## InGaAl₄P₆ (space group #8)
PBE+D3 results
remark: doubtful: it includes the strain energy of another functional's geometry
enthalpy of mixing ΔH_mix from the Imm2 end members GaAl₂P₃ and InAl₂P₃: 2.977 meV per atom